DFT results

With r²SCAN + SOC, we obtain for rhombohedral Ag3Sc3ZrS8 (silver scandium zirconium sulfide) in R-3m a undoped Seebeck coefficient (900 K) of 273 μV/K.